When PdAu2Sn4 (No. 166) (uniaxial [0001] strain of +3%, laterally clamped) is calculated with PET-MAD-S 1.6 (machine-learned potential), the lowest optical phonon at the zone centre (negative if imaginary) is 25.56 cm⁻¹.
When CdHg3Sb4As4 (No. 160) is calculated with r2SCAN-L, the density of states within about 0.4 eV of the Fermi level is 0.352 states/eV per atom.
We ran SevenNet-l3i5 (machine-learned potential) on Ag5AuO4 (No. 12) (remark: doubtful: it relaxed to a cell whose proportions differ from the given one's by over 8%) and found that its bulk modulus is 35 GPa.
We ran r2SCAN+SOC on BeMgSi2As4 (No. 121) and found that its volume is 21.0 Å³ per atom.